{"formula": "fluorinated monoclinic HfO₂(001) with a bridging F coverage of 7.6 per nm², in which 5.7 O per nm² have been replaced by 2 F each", "case": "in-plane supercell area: 1.05 nm2", "xc": "r²SCAN+rVV10", "remark": "from a provisional projection; the starting surface has a lower form", "mean F-Hf ICOHP (added F bonded to 1 Hf) [eV]": -7.51, "mean F-Hf bond order ICOBI (added F bonded to 1 Hf)": 0.90}